Simulation summary

crystal, space group, method, magnetization M [μ_B/atom]
Gd2Ru3Sn9, Cmcm, PBE+U, 1.09